{"compound": "CrI2Br", "space_group": "C2/m", "method": "r²SCAN+U+rVV10", "m_e* [m0]": 1.90}
{"compound": "Ga2(TeO3)3·3H2O", "space_group": "R3c", "method": "HSE", "calculated smallest valence-to-conduction band separation at the same k-point [eV]": 5.30, "bandgap calculated with spin–orbit coupling (SOC) [eV]": 5.26, "calculated E_g^dir (with SOC) [eV]": 5.26}
{"compound": "C14H14O5", "space_group": "P-1", "method": "r²SCAN+rVV10", "effective mass of holes at an angle of 7° to [110] [m0]": 2.1, "effective mass of holes at an angle of 11° to [1−10] [m0]": 16}
{"compound": "CsZnUSe3", "space_group": "Cmcm", "method": "r²SCAN+rVV10", "mean Bader atomic volume of cesium [Å3]": 38.2, "mean Bader atomic volume of zinc [Å3]": 14.6, "mean Bader atomic volume of uranium [Å3]": 22.4, "mean Bader atomic volume of selenium [Å3]": 37.3}